DFT results

Calculations on a neutral Se-site vacancy (V_Se) in Mo15Se19 (space group R-3c, rhombohedral) (12c site (0, 0, 0.05), under Se-rich conditions) with r2SCAN meta-GGA yield a defect formation energy of 2.5 eV.
Calculations on the Bi3O2S3(116) surface (space group I4/mmm, tetragonal) (top layer Bi2S, then Bi, from the bulk band edges) with HSE06 hybrid DFT yield an ionization potential (IP) of 4.8 eV.
With r²SCAN with HSE06 band edges, we obtain for a P atom occupying a Se lattice site (P_Se) in LiGeSe2 (space group P-1, triclinic) (2i position, fractional coordinates 0.29, 0.78, 0.4) (remark: further charges may be stable) a ZPL (e⁻ capture at q = 0) of 1.29 eV, a Franck–Condon shift for electron capture at charge 0 of 0.97 eV, a mean energy of the phonons coupled to electron capture by a center of charge 0 of 24 meV, a Huang–Rhys factor S (lower bound, electron capture, q = 0) of 41.3 and a classical electron capture barrier ΔEb (initial charge 0) of 0.03 eV.
With r²SCAN+rVV10, we obtain for the MnPSe3(10-11) surface (space group R-3, rhombohedral) (top layer Se, then Mn, Se, Se and P) an outward shift δz of outer Se atoms with respect to mid-slab of 0.03 angstrom.
With r²SCAN+rVV10, we obtain for Ca2IBr3 (space group R-3m) a formation energy relative to the convex hull of 6 meV atom⁻¹, a cohesive energy per atom of 3.90 eV atom⁻¹, a ρ of 3.57 g/cm³ and a spin-orbit-corrected formation energy per atom of -2.172 eV atom⁻¹.
With HSE06 hybrid DFT, we obtain for antisite Zn on the Si sublattice (Zn_Si) in orthorhombic ZnSiN2 a ZPL (e⁻ capture at q = -1) of 3.14 eV, a Franck–Condon shift for electron capture at charge -1 of 0.56 eV, a mean energy of the phonons coupled to electron capture by a center of charge -1 of 75 meV, a Huang–Rhys factor S (lower bound, electron capture, q = -1) of 7.5, a classical electron capture barrier ΔEb (initial charge -1) of 2.96 eV and a PL peak position for radiative electron capture by the -1 charge state of 2.58 eV.
With r²SCAN+rVV10 with HSE06 band edges, we obtain for a Nb atom occupying a Mo lattice site (Nb_Mo) in WMoS4 (space group P-6m2, hexagonal) a trap level Et − Ev (0/-1) of 0.09 eV and a trap depth Ec − Et (0/-1) of 1.28 eV.
Calculations on the Be2GeSiAs4(001) surface (space group I-4, tetragonal) (top layer a half-occupied layer of As, then BeSi, from the bulk band edges) with r2SCAN meta-GGA yield an ionization potential (IP) of 5.5 eV.
With r2SCAN meta-GGA, we obtain for a small hole polaron in Pb3GeO5 (space group P2_1, monoclinic) a self-trapping energy of 0.31 eV, a trap level above the valence band edge of 1.08 eV, a lattice distortion energy of 0.77 eV and a barrier height for site-to-site hopping of 0.10 eV.
Calculations on the ErNiGa(100) surface (space group Pnma, orthorhombic) (top layer Er, then Ga) with r2SCAN meta-GGA yield an outward shift δz of outer Er atoms with respect to mid-slab of -0.25 angstrom.
Calculations on an Al atom occupying a Mg lattice site (Al_Mg) in MgCdO2 (space group Cm, monoclinic) (at (0.26, 0, 0.76), Wyckoff 2a) with r²SCAN with HSE06 band edges (remark: Its formation energy is below zero at every Fermi level, so either the crystal takes up this defect in bulk, or a competing phase that would limit it isn't listed) yield a trap level Et − Ev (+1/0) of 2.36 eV and a trap depth Ec − Et (+1/0) of 0.06 eV.
Calculations on a La-site vacancy (V_La) in LaZn3As3 (space group Pnma, orthorhombic) with r²SCAN with HSE06 band edges yield a trap level Et − Ev (0/-1) of 0.01 eV, a trap depth Ec − Et (0/-1) of 0.44 eV, a trap level Et − Ev (-1/-2) of 0.03 eV, a trap depth Ec − Et (-1/-2) of 0.42 eV, a trap level Et − Ev (-2/-3) of 0.06 eV and a trap depth Ec − Et (-2/-3) of 0.38 eV.